Calculated properties

HSE06 hybrid DFT run on Rb2KTlF6 [No. 225] finished: volume = 20.4 Å³ per atom
r²SCANh run on LiYOTe [No. 129] finished: volume = 19.3 Å³ per atom